- B2 NiGa, (100) facet, half a plane of Ni termination above Ga: r²SCAN workfunction 4.57 eV